Computed values

HSE06 run on rhombohedral YB in R3̄m, rhombohedral, neutral V(B) defect, supercell size: 28 atoms finished: density of states within about 0.4 eV of the Fermi level = 0.572 states/eV per atom
HSE06 run on tetragonal Sn₂Au₇PdSr₄Ge₆ in I4̄2m, tetragonal finished: density of states within about 0.4 eV of the Fermi level = 0.364 states/eV per atom
MS1 run on Ba2NH in P-3m1 finished: energy of formation = -0.6 eV/atom
LDA run on NaClF2 in R-3m, (10-10) surface, 8.6 Å film (remark: doubtful: it includes the strain energy of another functional's geometry) finished: surface energy = 0.4 J/m2
HISS run on SrScAgTe3 in P21/m, Cu substituting for Ag, 1 in 4 finished: calculated widest gap near the Fermi level = 1.301 eV, calculated gap between filled and empty levels = 1.301 eV
r²SCAN+D3(BJ) run on trigonal Sn₃Hf₂S₁₀ in P3̄m1, trigonal, neutral V(Hf) defect, 45 atoms per supercell, pure elements as reference finished: defect formation energy = 7.9 eV
r²SCAN+D3(BJ) run on monoclinic GeSSe in P2₁/c, monoclinic finished: energy of formation = -0.4 eV/atom
PBEsol run on tetragonal Pd₂CeGe₂ in I4/mmm, tetragonal (remark: doubtful) finished: density of states within about 0.4 eV of the Fermi level = 2.070 states/eV per atom